Computed values

| Crystal | Symmetry | System | Theory | Remark | Surface energy [J/m²] |
|---|---|---|---|---|---|
| TaNbMoMn | P4mm | (110) surface, slab thickness = 11.0 Å | MS0 | doubtful: it includes the strain energy of another functional's geometry | 2.9 |
| ordered In₀.₈Al₀.₂As₀.₆Sb₀.₄ | R3m | (112̄0) surface, slab thickness = 8.7 Å | PET-OMat-S (machine-learned potential) | - | 0.4 |
| Sr₂Mn₂SnO₈ | C2/m | (110) surface, slab thickness = 5.2 Å | r2SCAN meta-GGA | - | 0.9 |
| Fe₂Ni | Pnma | (001) surface, slab thickness = 11.3 Å | PET-OMat-S (machine-learned potential) | - | 2.4 |
| CsAlSe₂ | Ama2 | (110) surface, slab thickness = 13.8 Å | HSE06 hybrid DFT | - | 0.4 |
| ZrNiCuAl | P-6m2 | (11-20) surface, 8.3 Å film | optPBE-vdW | doubtful: it includes the strain energy of another functional's geometry | 1.9 |
| SrAu₂ZnSn | I4̄m2 | (100) surface, slab thickness = 11.0 Å | HSE06 hybrid DFT | doubtful: it includes the strain energy of another functional's geometry | 0.8 |
| Rh₂Cu₅ | C2/c | (100) surface, slab thickness = 11.4 Å | PET-OMat-S (machine-learned potential) | - | 1.7 |
| Y₄AuCu₂Zn | R3̄m | (101̄0) surface, slab thickness = 7.1 Å | PET-OMAD-S (machine-learned potential) | - | 1.1 |
| CoCu2Al | C2/m | (010) surface, 8.1 Å film | HSE06 hybrid DFT | doubtful: it includes the strain energy of another functional's geometry | 1.6 |
| Be2Ru | P63/mmc | (10-10) surface, 3.7 Å film | DFT (PBEsol) | - | 3.2 |
| PtAu₄ | I4/m | (101) surface, slab thickness = 10.3 Å | EAM (force field) | - | 0.7 |
| Fe₅Co₂ | R3̄m | (101̄1) surface, slab thickness = 10.1 Å | EAM (force field) | - | 2.0 |
| MgTiN₂ | R3̄m | (101̄0) surface, slab thickness = 5.2 Å | PET-OMat-S (machine-learned potential) | - | 2.5 |
| CaAuIn | Pnma | (100) surface, slab thickness = 14.6 Å | HSE12 | doubtful: it includes the strain energy of another functional's geometry | 0.9 |
| rubidium copper trichloride | I4/mmm | (100) surface, slab thickness = 6.8 Å | MACE-MPA-0 (machine-learned potential) | - | 0.1 |